Computed values

According to PBEsol at r2SCAN's lattice, a pair made of tellurium at a substitutional site and sulfur at a substitutional site in Si (net charge +1, approximate point group C3v) has an average distance between the defect S and its 3 neighbouring Si atoms in a supercell of 64 lattice sites sampled at a single k-point of 2.298 Å.